LuWO4 in P2/c by r²SCAN+U -> mean Bader atomic volume of lutetium 11.3 Å³, mean Bader atomic volume of tungsten 10.3 Å³, mean Bader atomic volume of oxygen 12.3 Å³
Nb6MnRh in Pm-3 by r2SCAN -> mean Bader atomic volume of niobium 16.5 Å³, mean Bader atomic volume of manganese 16.1 Å³, mean Bader atomic volume of rhodium 21.4 Å³
trigonal BiCNY3 in P-3m1, No. 164 by r2SCAN -> mean Bader atomic volume of yttrium 15.1 Å³, mean Bader atomic volume of carbon 20.0 Å³, mean Bader atomic volume of bismuth 37.3 Å³, mean Bader atomic volume of nitrogen 17.4 Å³
tetragonal AsGeMnO in P4/nmm, No. 129 by r²SCAN+rVV10 -> mean Bader atomic volume of manganese 12.3 Å³, mean Bader atomic volume of germanium 16.0 Å³, mean Bader atomic volume of arsenic 25.5 Å³, mean Bader atomic volume of oxygen 12.2 Å³
Mg3Ni6Si2 in Im-3m by r2SCAN -> mean Bader atomic volume of magnesium 6.9 Å³, mean Bader atomic volume of nickel 15.3 Å³, mean Bader atomic volume of silicon 17.0 Å³
orthorhombic C4Sc3Zn in Immm, No. 71 by r2SCAN -> mean Bader atomic volume of scandium 9.8 Å³, mean Bader atomic volume of zinc 13.1 Å³, mean Bader atomic volume of carbon 12.7 Å³
MnCr2VTe6 in R3 by r²SCAN+rVV10 -> mean Bader atomic volume of manganese 12.9 Å³, mean Bader atomic volume of chromium 12.5 Å³, mean Bader atomic volume of vanadium 12.3 Å³, mean Bader atomic volume of tellurium 34.0 Å³
AcTcPO in P4/nmm by r2SCAN -> mean Bader atomic volume of actinium 22.8 Å³, mean Bader atomic volume of technetium 17.4 Å³, mean Bader atomic volume of phosphorus 21.7 Å³, mean Bader atomic volume of oxygen 14.4 Å³
monoclinic Ce2N6Sr3U in C2/m, No. 12 by r2SCAN -> mean Bader atomic volume of strontium 17.7 Å³, mean Bader atomic volume of cerium 17.8 Å³, mean Bader atomic volume of uranium 16.6 Å³, mean Bader atomic volume of nitrogen 16.5 Å³
Er2Pd2In in P4/mbm by r2SCAN -> mean Bader atomic volume of erbium 15.9 Å³, mean Bader atomic volume of palladium 23.9 Å³, mean Bader atomic volume of indium 26.6 Å³
monoclinic AcCl6Cs2Na in P21/c, No. 14 by r²SCAN+rVV10 -> mean Bader atomic volume of cesium 40.2 Å³, mean Bader atomic volume of sodium 8.9 Å³, mean Bader atomic volume of actinium 23.9 Å³, mean Bader atomic volume of chlorine 37.0 Å³
Hf4GaC2P in P-6m2 by r2SCAN -> mean Bader atomic volume of hafnium 12.9 Å³, mean Bader atomic volume of gallium 24.2 Å³, mean Bader atomic volume of carbon 14.5 Å³, mean Bader atomic volume of phosphorus 20.7 Å³
hexagonal Co3N in P6322, No. 182 by r2SCAN -> mean Bader atomic volume of cobalt 10.3 Å³, mean Bader atomic volume of nitrogen 7.8 Å³
monoclinic Br8MnTl5 in C2, No. 5 by r²SCAN+U+rVV10 -> mean Bader atomic volume of thallium 30.3 Å³, mean Bader atomic volume of manganese 14.1 Å³, mean Bader atomic volume of bromine 35.1 Å³
orthorhombic Nb3Sn2V3 in Pmm2, No. 25 by r2SCAN -> mean Bader atomic volume of niobium 17.2 Å³, mean Bader atomic volume of vanadium 13.5 Å³, mean Bader atomic volume of tin 22.5 Å³
trigonal FeO6OsSr in P312, No. 149 by r²SCAN+U -> mean Bader atomic volume of strontium 17.8 Å³, mean Bader atomic volume of iron 7.6 Å³, mean Bader atomic volume of osmium 9.4 Å³, mean Bader atomic volume of oxygen 14.8 Å³
rhombohedral Au4InMgSc2 in R-3m, No. 166 by r2SCAN -> mean Bader atomic volume of scandium 10.8 Å³, mean Bader atomic volume of magnesium 5.7 Å³, mean Bader atomic volume of gold 26.1 Å³, mean Bader atomic volume of indium 18.4 Å³
monoclinic I6In2KRb3 in C2/m, No. 12 by r²SCAN+rVV10 -> mean Bader atomic volume of rubidium 30.4 Å³, mean Bader atomic volume of potassium 23.0 Å³, mean Bader atomic volume of indium 33.7 Å³, mean Bader atomic volume of iodine 59.6 Å³
monoclinic Cl6H4NW in C2/c, No. 15 by r²SCAN+U+rVV10 -> mean Bader atomic volume of nitrogen 15.6 Å³, mean Bader atomic volume of hydrogen 2.9 Å³, mean Bader atomic volume of tungsten 11.6 Å³, mean Bader atomic volume of chlorine 28.4 Å³
orthorhombic Co3Ti4Zn in Pmmm, No. 47 by r2SCAN -> mean Bader atomic volume of titanium 10.3 Å³, mean Bader atomic volume of cobalt 17.4 Å³, mean Bader atomic volume of zinc 17.0 Å³
B1 INa by r²SCAN+rVV10 -> mean Bader atomic volume of sodium 10.2 Å³, mean Bader atomic volume of iodine 55.2 Å³
Ta5NbW6 in Immm by r2SCAN -> mean Bader atomic volume of tantalum 14.7 Å³, mean Bader atomic volume of niobium 14.1 Å³, mean Bader atomic volume of tungsten 18.9 Å³
CaMnPdAs2 in I-4m2 by r2SCAN -> mean Bader atomic volume of calcium 14.2 Å³, mean Bader atomic volume of manganese 13.1 Å³, mean Bader atomic volume of palladium 20.4 Å³, mean Bader atomic volume of arsenic 24.4 Å³
rhombohedral Ba6N2Te3 in R-3c, No. 167 by r²SCAN+rVV10 -> mean Bader atomic volume of barium 28.5 Å³, mean Bader atomic volume of nitrogen 20.7 Å³, mean Bader atomic volume of tellurium 53.0 Å³
cubic BaBiO6SrY in F-43m, No. 216 by r2SCAN -> mean Bader atomic volume of barium 23.6 Å³, mean Bader atomic volume of strontium 18.8 Å³, mean Bader atomic volume of yttrium 11.6 Å³, mean Bader atomic volume of bismuth 11.7 Å³, mean Bader atomic volume of oxygen 15.1 Å³
monoclinic Ag7Ge4Sr3 in C2/m, No. 12 by r2SCAN -> mean Bader atomic volume of strontium 18.7 Å³, mean Bader atomic volume of silver 22.1 Å³, mean Bader atomic volume of germanium 23.3 Å³
orthorhombic Al4BaCaPd2 in Amm2, No. 38 by r2SCAN -> mean Bader atomic volume of barium 27.3 Å³, mean Bader atomic volume of calcium 16.2 Å³, mean Bader atomic volume of palladium 33.8 Å³, mean Bader atomic volume of aluminum 17.5 Å³
La4As2TeS in Imma by r²SCAN+rVV10 -> mean Bader atomic volume of lanthanum 23.4 Å³, mean Bader atomic volume of arsenic 35.1 Å³, mean Bader atomic volume of tellurium 40.3 Å³, mean Bader atomic volume of sulfur 31.9 Å³
Li2AgGe in R-3m by r2SCAN -> mean Bader atomic volume of lithium 3.6 Å³, mean Bader atomic volume of silver 26.0 Å³, mean Bader atomic volume of germanium 27.6 Å³
monoclinic AsBaPt2Sn in P21/m, No. 11 by r2SCAN -> mean Bader atomic volume of barium 24.5 Å³, mean Bader atomic volume of platinum 24.5 Å³, mean Bader atomic volume of tin 21.4 Å³, mean Bader atomic volume of arsenic 19.3 Å³
monoclinic GaH2Na3O9P2 in C2/m, No. 12 by r2SCAN -> mean Bader atomic volume of sodium 8.5 Å³, mean Bader atomic volume of gallium 6.8 Å³, mean Bader atomic volume of hydrogen 2.1 Å³, mean Bader atomic volume of phosphorus 2.9 Å³, mean Bader atomic volume of oxygen 16.4 Å³
tetragonal Ge2LaRhSi in I4mm, No. 107 by r2SCAN -> mean Bader atomic volume of lanthanum 21.2 Å³, mean Bader atomic volume of rhodium 20.5 Å³, mean Bader atomic volume of germanium 18.1 Å³, mean Bader atomic volume of silicon 18.1 Å³